DFT results

Formula & System & Method & Remark & ¹¹⁵In quadrupolar coupling constant C_Q [MHz] & Quadrupolar asymmetry parameter η$_{Q}$ \\
\hline
low-density a-InGaZnO$_{4}$ (ρ = 5.53 g/cm³) & In atom (bonded to 5 O at 2.06 to 2.19 Å), defect-free, quenched sample 8 & r2SCAN & such values missed their lab check, which had only other elements; a learned potential made the glass & 204 & 0.86 \\